At the r2SCAN level, IrSiS (space group P2₁, #4) shows an electron effective mass of 1.80 m_e.
At the r2SCAN level, K2NaNbOF5 (space group I4mm) shows an electron effective mass of 21.00 m_e.
According to r2SCAN, tetragonal AGS has an electron effective mass of 0.19 m_e.
According to r²SCAN+U, CrMgNaF₆ (space group P-31c, #163) has an electron effective mass of 37.00 m_e.